Simulation summary

HSE06 (partly with r2SCAN force constants) + T-matrix and Boltzmann transport gives C-site Ga in 3C-SiC (defect charge +1, spin moment 2 μB, concentration 1·10²⁰ cm⁻³, neglecting scattering by free electrons and holes) (remark: the same calculation in r2SCAN missed its lab check on dopants that give free carriers; the defect's scattering is probably a little low; leaves out scattering by the defect's spin or reorientation; rough, as its electronic state depends on the k-points) a mean phonon-defect scattering rate (2 THz) of 1.5 ns⁻¹, a mean phonon-defect scattering rate (3 THz) of 18 ns⁻¹, a mean phonon-defect scattering rate (4 THz) of 500 ns⁻¹, a mean phonon-defect scattering rate (6 THz) of 280 ns⁻¹, a mean phonon-defect scattering rate (8 THz) of 190 ns⁻¹ and a mean phonon-defect scattering rate (12 THz) of 150 ns⁻¹.
DFT (r2SCAN) gives wurtzite BeO doped with 50% Zn on the cation sites (0 GPa, one Be24Zn24O48 quasirandom supercell, spatially uniform +P to −P switching through P6_3/mmc) a spontaneous polarization (half the charge switched along c) of 100.2 μC/cm².
DFT (PBEsol) gives Sb hopping between interstitial positions in GaP (path: the lowest for long-range travel, charge -1) (remark: a rival form or path lies close; not checked against measurements) a migration volume (positive if pressure raises the barrier) of -2.3 Å³, a slope of the migration barrier with tensile biaxial strain in the (001) plane (minimum over orientations) of -45 meV/%, a slope of the migration barrier with tensile biaxial strain in the (001) plane (maximum over orientations) of 131 meV/%, a slope of the migration barrier with tensile strain under uniaxial stress along [110] (minimum over orientations) of -22 meV/% and a slope of the migration barrier with tensile strain under uniaxial stress along [110] (maximum over orientations) of 128 meV/%.
HSE06 on r2SCAN geometries predicts that an O atom (bonded to 1 In and 2 Ga; to 1 In and 3 Ga without the defect; 3.32 Å from the defect) at an O vacancy (charge +2; the missing O was bonded to 3 Ga; nearest metals Ga at 2.1 Å, Ga at 2.3 Å, Ga at 2.7 Å, Ga at 2.7 Å and Ga at 3.8 Å) in amorphous In-Ga-O with In:Ga = 1:5 (remark: such values missed their lab check; a learned potential made the glass) has a quadrupole coupling C_Q of ¹⁷O of 4.12 MHz.
hybrid DFT (HSE06) predicts that V_C near the interface of SiO2 on polar 4H-SiC surfaces (interface model 3) (depth 0.7 Å in 4H-SiC from interface 2, C-face (000-1) 4H-SiC/SiO2, 4-fold Si-coordinated site) (remark: one site in one model; one charge is only metastable; the defect moves or rebonds away from this site; includes a wider rearrangement of the stack; this method missed its lab check) has a transition level above valence band of amorphous SiO2 (0/-1) of 7.97 eV, a transition level below conduction band of amorphous SiO2 (0/-1) of -0.50 eV, a transition level above valence band of 4H-SiC (0/-2) of 4.18 eV, a transition level below conduction band of 4H-SiC (0/-2) of -1.04 eV, a transition level above valence band of amorphous SiO2 (0/-2) of 6.82 eV and a transition level below conduction band of amorphous SiO2 (0/-2) of 0.65 eV.
PBEsol (partly with r2SCAN force constants) + T-matrix and Boltzmann transport predicts that La on B's site in BN (space group F-43m) (charge +2, no free-carrier scattering) (remark: the same calculation in r2SCAN missed its lab check on dopants that give free carriers; the defect's scattering is probably a little low; rough, as it's largely extrapolated to long waves; from a small supercell, whose images affect the defect strongly) has a lattice thermal conductivity at 300 K (1e21 defects/cm³) of 60.4 W/(m K).
hybrid DFT (HSE06) gives Zn-site Ge in ZnTe (spin-polarized, total moment 0 μB at charge state +2 and 1 μB at charge state +1) a transition level above valence band (+2/+1) of 0.54 eV and a transition level below conduction band (+2/+1) of 1.71 eV.
HSE06-D3(BJ)//r2SCAN+rVV10 with a ωB97M-V cluster correction gives the etch step (*Si)GeH(OH)2 + H(g) → *Si• + GeH2(OH)2(g) (H• breaking the last Ge-Si back bond, from the Ge side) on H/Si(111) at a coverage of one H on every top-layer Si atom (periodic slab with a lateral area of 1.15 nm²) (remark: not checked against measurements) a reaction energy (from the separated reactants to the separated products) of -0.68 eV, a reaction energy (from the separated reactants to the adsorbed products, before desorption) of -0.94 eV and a desorption energy of the gaseous product of 0.26 eV.
PBE0-D3(BJ) on r2SCAN+rVV10 geometries predicts that the reaction Si-C + HCl → Si-Cl + H-C of one molecule with one Si-C bond in amorphous SiCN:H with a hydrogen content of 21 at.% (simulation cell Si46N32C26H28) (bond with min. ETS among those tested) (remark: barely checked against measurements; the glass is a bond-switching model; this glass's gap and easiest reactions may be those of defects; probably about 0.2 eV too low, to judge by coupled cluster on molecules; the molecule may have easier ways to react) has an activation barrier (from the molecule's lowest state beside the bond) of 1.07 eV.
BEEF-vdW on rescaled rev-vdW-DF2 geometries predicts that the N-terminated (10-11) surface of epsilon-phase TaN containing one Ti-on-Ta point defect at a depth of 3.3 Å (remark: the same calculation in rev-vdW-DF2 missed its lab check on pure metals) has a substitution energy (Ti taken from solid Ti, Ta returned to solid Ta) of -0.71 eV.
B2GP-PLYP-D3(BJ)//ωB97X-D3(BJ) gives the gas-phase dissociative electron attachment e⁻ + Co(C2Me2)(CO)2(NO) → Co(CO)2(NO)⁻ + MeC≡CMe (C2Me2: 2-butyne) (remark: not checked against measurements) a thermochemical threshold energy at 0 K of -0.53 eV.
PBEsol on HSE06 geometries predicts that a pair made of the Al vacancy and Al-site Hf in AlN (charge 0, spin 1, about Cs symmetry, nucleus: Al with 4 N at 1.87 to 1.89 Å, 1.87 Å from the atom with the most spin, mean of 2 alike, the higher in isotropic coupling's size of 2 such) has a quadrupole coupling eQVzz/h of ²⁷Al of 2.88 MHz and a net spin on the atom (in its Voronoi cell) of 0.001 electrons.
DFT (r2SCAN) gives an O atom (bonded to 2 In and 1 Ga; 3.05 Å from the defect) at interstitial H (charge -1; as H on metal; nearest metals In at 1.7 Å, In at 2.0 Å, In at 3.0 Å, In at 3.3 Å and In at 3.4 Å) in amorphous In-Ga oxide (In:Ga = 3:1) (remark: such values missed their lab check; a learned potential made the glass; usually not the lowest form at this charge) a quadrupole coupling C_Q of ¹⁷O of 4.77 MHz and a field-gradient asymmetry η of 0.49.
G0W0@ωB97X-D3(BJ)//ωB97X-D3(BJ) gives gaseous PhOMe (name: anisole) a binding energy of occupied level 7 (counted from the highest, with levels of like energy grouped) of 14.4 eV, a binding energy of occupied level 8 (counted from the highest, with levels of like energy grouped) of 15.3 eV, a binding energy of occupied level 9 (counted from the highest, with levels of like energy grouped) of 16.1 eV, a binding energy of occupied level 10 (counted from the highest, with levels of like energy grouped) of 16.3 eV, a binding energy of occupied level 11 (counted from the highest, with levels of like energy grouped) of 17.8 eV and a binding energy of occupied level 12 (counted from the highest, with levels of like energy grouped) of 19.4 eV.
harmonic transition-state theory on rev-vdW-DF2 gives Mo((CH3)3CN)2(N(CH3)2)2* → Mo((CH3)3CN)(N(CH3)2)2* + (CH3)3CN* on Mo(321) at an Si precoverage of 5.4 nm⁻² (simulation cell of 1.67 nm² in the surface plane) (remark: this method missed its lab check on clean surfaces' barriers; may be too fast, as any rise to the separated fragments isn't counted) a log10 of the forward rate constant in s⁻¹ (200 °C) of 5.2, a log10 of the forward rate constant in s⁻¹ (300 °C) of 6.7, a log10 of the forward rate constant in s⁻¹ (400 °C) of 7.7 and a log10 of the reaction probability per collision from the gas (300 °C) of 0.0.
rev-vdW-DF2 predicts that the reaction Ta(CH3)3Cl2* → Ta(CH3)3Cl* + Cl* on Al-terminated Al3Ta(110) precovered with 3.6 CH3CH(CH2)CH3 per nm² (1.4 nm² cell) (remark: the barrier may be too high, as the path starts above the reactants' lowest state; the saddle has no imaginary mode on a rigid slab; the layer rearranges into a higher form than its reference, and a lower one may exist) has a Ta-Cl distance in the transition state (breaking bond) of 4.01 Å, a net Bader charge on the adsorbate in the transition state of -0.45 e and a zero-point correction to the forward barrier of -0.10 eV.
harmonic transition-state theory on RPBE//rev-vdW-DF2 predicts that the reaction Hf(N(CH3)2)(NH3)(Cp)* → Hf(HN(CH3)2)(NH2)(Cp)* on Hf/N-terminated HfN(100) (remark: only an estimate, as no saddle converged) has a log10 of the forward rate constant in s⁻¹ (200 °C) of 3.5, a log10 of the forward rate constant in s⁻¹ (300 °C) of 5.3, a log10 of the forward rate constant in s⁻¹ (400 °C) of 6.5 and a log10 of the backward rate constant in s⁻¹ (300 °C) of 2.2.
HSE06-D3(BJ)//r2SCAN+rVV10 predicts that the reaction Ga(NMe3)2* + 3 F* → Ga vacancy + GaF3(NMe3)2(g) at a top Ga atom (originally bonded to 5 F) on GaF3(01-12) slab at its fivefold-coordinated site (lateral cell area of 2.01 nm²) (remark: not checked against measurements; a state may be metastable) has a desorption energy of the etch product of 2.52 eV.
DFT (r2SCAN) predicts that an O atom (bonded to 1 Ga and 3 Zn; 2.50 Å from the defect) at interstitial H (charge -1; as a hydroxyl; nearest metals Zn at 2.6 Å, Zn at 2.6 Å, In at 2.6 Å, In at 2.6 Å and Ga at 2.7 Å) in amorphous multicomponent oxide with In, Ga and Zn cations in a mole ratio of 5:1:3 (remark: not checked against measurements; a learned potential made the glass; metals trap two of the electrons, and in HSE06 such forms are almost never as stable as charge +1; includes a lasting rearrangement of the glass; without the cell's charged background, about 0.2 eV higher per unit of positive charge; with the core hole its sign may differ) has an initial-state O 1s binding-energy shift (relative to its element's mean in the defect-free film) of 0.54 eV and an initial-state O 1s binding-energy shift (relative to the same atom without the defect) of -0.09 eV.
r2SCAN ΔSCF on r2SCAN+rVV10 geometries gives a Zr atom (bonded to 3 N, H and 2 C, and to W of the surface) of intact adsorbed ZrCp(NMe2)3 on pristine tungsten (110) substrate (0.88 nm⁻² coverage) (remark: not checked against measurements; partly dissociated, with a bond stretched by over 18%; less sure for a transition metal in a compound) a core-level Zr 3d5/2 binding-energy shift (relative to Zr bonded to 3 N and 5 C in gaseous ZrCp(NMe2)3, after adding the adsorbate-free surface's work function) of -0.50 eV, an initial-state part of the Zr 3d5/2 shift (relative to Zr bonded to 3 N and 5 C in gaseous ZrCp(NMe2)3, after adding the adsorbate-free surface's work function) of 2.00 eV and a final-state (screening) part of the Zr 3d5/2 shift (relative to Zr bonded to 3 N and 5 C in gaseous ZrCp(NMe2)3, after adding the adsorbate-free surface's work function) of -2.50 eV.
ωB97M-V/C-PCM//B3LYP-D4 with no outer waters gives [Mn(H2O)6]³⁺ + C2H4NO2⁻ ⇌ [Mn(C2H5NO2)(OH)(H2O)4]²⁺ + H2O in water (ligand, in any protonation state: glycinate) (remark: the same calculation in ωB97M-V/SMD missed its lab check) a log10 of the binding constant at 25 °C of 43.7.
hybrid DFT (HSE06) gives an O atom (bonded to 5 La at 2.37 to 2.90 Å; 6.0 Å from the defect's centre; 5.0 Å into the amorphous La2O3 from the other interface) at an O vacancy (charge 0; 3.5 Å into the amorphous La2O3 from the interface) in a stack of a-La2O3-coated a-HfO2 (remark: one small model of the interface; includes a wider rearrangement of the stack; atoms move off their sites; the atoms were relaxed in a higher electronic state) an intrinsic-atomic-orbital (IAO) charge of O (ground state) of -0.75 e.
harmonic transition-state theory on r2SCAN+rVV10//rev-vdW-DF2 predicts that the reaction Sc(Me-amd)3* → Sc(CH3NC(CH3)NCH2)(Me-amd)2* + H* on Al/Sc-terminated Al3Sc(111) precovered with 6.9 H per nm² (2.03 nm² cell, Me-amd: N,N'-dimethylacetamidinate) (remark: the same calculation in rev-vdW-DF2 missed its lab check on clean surfaces' barriers; the layer rearranges into a higher form than its reference, and a lower one may exist; the search may have missed a lower arrangement of the layer; may be too fast, as any rise to the separated fragments isn't counted) has a log10 of the forward rate constant in s⁻¹ (200 °C) of 1.5, a log10 of the forward rate constant in s⁻¹ (300 °C) of 3.6, a log10 of the forward rate constant in s⁻¹ (400 °C) of 5.0 and a log10 of the reaction probability per collision from the gas (300 °C, if the layer doesn't block it) of -2.8.
r2SCAN on HSE06 geometries gives a pair made of the O vacancy and Mg-site Ga in MgO (charge 0, spin 1/2, about C4v symmetry, nucleus: O with 6 Mg at 2.10 to 2.11 Å, 4.51 Å from the atom with the most spin, mean of 4 alike) a net spin on the atom (in its Voronoi cell) of 0.024 electrons.
r2SCAN+rVV10 gives one Zn atom on free-standing monolayer 1H-MoTe2 with O in place of one Te of the upper face (remark: not checked against measurements; assumes that the spin changes freely) a barrier to pass through the sheet from where it lands (from above) of 2.26 eV and a barrier to pass through the sheet from where it lands (from below) of 1.88 eV.
hybrid DFT (HSE06) predicts that a pair made of Al-site Hf and O-site F in corundum (Al2O3) (charge +1, spin 1/2, about C1 symmetry, nucleus: F with 2 Al at 1.77 to 1.96 Å and 1 Hf at 2.10 Å, part of the defect, 2.1 Å from the atom with the most spin) (remark: in a test radical the isotropic part was over 25% off the all-electron value) has a principal ¹⁹F hyperfine value (smallest in size) of 233 MHz, a principal ¹⁹F hyperfine value (middle in size) of 235 MHz, a principal ¹⁹F hyperfine value (largest in size) of 475 MHz and a core-polarization part of the isotropic ¹⁹F hyperfine coupling of -44.6 MHz.
binary-encounter-Bethe (BEB) theory on G0W0 levels//ωB97X-D3(BJ) gives gaseous TaF3(OH) (name: trifluoro(hydroxo)tantalum) (remark: not checked against measurements) an electron-impact ionization rate coefficient (Maxwellian electrons, kT = 2 eV) of 1.8e-16 m³/s, an electron-impact ionization rate coefficient (Maxwellian electrons, kT = 3 eV) of 1.3e-15 m³/s, an electron-impact ionization rate coefficient (Maxwellian electrons, kT = 5 eV) of 8.8e-15 m³/s and an electron-impact ionization rate coefficient (Maxwellian electrons, kT = 10 eV) of 5.2e-14 m³/s.
vdW-DF2 predicts that PH3 on the bare TaC(100) surface (non-dissociative adsorption, θ = 0.78 nm⁻²) (remark: the same calculation in r2SCAN+rVV10 missed its lab check) has an adsorption energy (negative if bound) of -0.69 eV.
ωB97M-V/SMD//B3LYP-D4 gives the aqueous cleavage of the Si-O bond of Si(OH)2-O in the ring Si(OH)2O(SiH2O)4 (a cluster model of SiO2) by OH⁻ with N(CH3)4⁺ (reactants plus 3 explicit H2O, preformed etchant complex conc. 1 M, associative mechanism) (remark: this method missed its lab check) a gas-phase electronic part of the Gibbs energy barrier at 25 °C of 54.9 kJ/mol, a continuum solvation part of the Gibbs energy barrier at 25 °C of -0.4 kJ/mol, a zero-point part of the Gibbs energy barrier at 25 °C of 2.0 kJ/mol, a thermal enthalpy part of the Gibbs energy barrier at 25 °C of -6.4 kJ/mol and an entropic (-TΔS) part of the Gibbs energy barrier at 25 °C of 14.5 kJ/mol.
BEEF-vdW on rescaled rev-vdW-DF2 geometries predicts that Pd substituting for one Si atom at a depth of 2.5 Å in Si-terminated tetragonal WSi2(112) (remark: the same calculation in rev-vdW-DF2 missed its lab check on pure metals) has a substitution energy (Pd taken from solid Pd, Si returned to solid Si) of 1.72 eV and a segregation energy (from the like site 4.4 Å deep, negative if this site is favored) of -0.38 eV.
transition-state theory with Eckart tunneling on ωB97M-V//ωB97X-D3(BJ) gives the gas-phase oxygen transfer Pt(acac)2 + N2O → PtO(acac)2 + N2 (acac: acetylacetonate) (remark: this method missed its lab check on rates; a far lower saddle may exist) a log10 of the rate constant in cm³ molecule⁻¹ s⁻¹ (100 °C, high-pressure limit) of -39.2, a log10 of the rate constant in cm³ molecule⁻¹ s⁻¹ (200 °C, high-pressure limit) of -33.5, a log10 of the rate constant in cm³ molecule⁻¹ s⁻¹ (300 °C, high-pressure limit) of -29.8 and a log10 of the rate constant in cm³ molecule⁻¹ s⁻¹ (400 °C, high-pressure limit) of -27.1.
PBEsol ΔSCF on r2SCAN+rVV10 geometries predicts that a C atom (bonded to 2 H and 2 C; one of 2 alike) of intact adsorbed butanal on OH-terminated amorphous HfO2 (6.7 OH nm⁻²) (0.84 nm⁻² coverage) (remark: not checked against measurements; one small patch, and a learned potential made the glass; a bond of the surface opens) has a core-level C 1s binding-energy shift (relative to C bonded to 2 H and 2 C in gaseous butanal, a mean over 2 such atoms) of -1.62 eV.